{"compound": "adsorbed AlCl₃F on Al-terminated Al₃Ti(110)", "method": "RPBE//rev-vdW-DF2", "remark": "the same calculation in rev-vdW-DF2 missed its lab check; some starts fell apart, so it may be short-lived", "formation energy taking Al(s), HCl(g), HF(g) and H₂(g) as the reference states [eV]": -5.20}
{"compound": "beta-silicon nitride", "system": "Si-site Ti (TiSi), neutral defect, directionally averaged", "method": "HSE06 (partly with r2SCAN force constants) + T-matrix and Boltzmann transport", "remark": "the same calculation in r2SCAN missed its lab check; this method makes the pure crystal's conductivity far too high; a defect's relative effect may be much too large", "threshold defect concentration (10% decrease in lattice thermal conductivity κ_lat, 300 K) [per cm³]": 7.8e+18, "threshold defect concentration (50% decrease in lattice thermal conductivity κ_lat, 300 K) [per cm³]": 1.2e+20}